crystal, theory, C-C distance in the transition state (breaking bond) [Å], magnitude of the transition state's imaginary frequency (rigid slab) [cm-1], net Bader charge on the adsorbate in the transition state [e], zero-point correction to the forward barrier [eV]
the reaction CH2CCHC* → CH2C* + CHC* on Ir(111), rev-vdW-DF2, 2.09, 462, -0.63, -0.11
CHCHO* → HCO* + CH* on Ru(10-11), rev-vdW-DF2, 1.71, 474, -0.89, -0.11